Computed values

formula & symmetry & system & method & remark & result \\
\hline
LiAgZnSiO4 & I-4 & - & r2SCAN & - & magnetic moment 0.0 μB/atom \\
Ga2 Mn2 S5 & P-3m1, no. 164 & - & r2SCAN & - & enthalpy of formation -0.9 eV atom⁻¹ \\
Cs1 Te2 Zr3 & P4/nmm, no. 129 & scheme: MBD-FI, parts: layers & HSE06+TS & unreliable with an alkali metal & HSE06+TS exfoliation energy 36.4 meV/Å^2 \\
NiPt3Si4 & Pm & (210) surface, no spin & r2SCAN & - & surface energy γ 1.5 J/m2 \\
Al5 Ti3 & C2/m, no. 12 & - & r2SCAN & - & bulk elastic modulus 118 GPa \\
Pt1 V5 Zn2 & P-4m2, no. 115 & - & r2SCAN & - & bulk elastic modulus 177 GPa \\
F14 Li1 O1 Sb1 V2 & Cc, no. 9 & - & r2SCAN+U+rVV10 & - & crystallographic density D$_{x}$ 3.62 g/cm³; E$_{compound}$ − E$_{competing}$ phases 42 meV/atom \\
Na2Bi2HfTi2O10 & P21/c & (100) surface, against: CdTe & HSE06, as a correction to r2SCAN+rVV10 & - & ionization energy (HSE06) 5.52 eV; electron affinity (EA) from the HSE06 hybrid functional 1.68 eV \\